Pd6ThO8 (Fm-3m) by SCAN → formation enthalpy -1.31 eV per atom
Ag2 As2 O12 Si1 Th1 Zn2 (C2/c) by HSE06 → calculated band gap Eg 3.26 eV
Na1 Nb1 O3 (R3c) by r2SCAN, of the electrons alone, at long wavelengths → birefringence 0.080, n 2.184
K7 Li1 Te1 (P-6m2) by r2SCAN → mass per unit volume 1.22 g/cm³, cohesion energy 1.48 eV per atom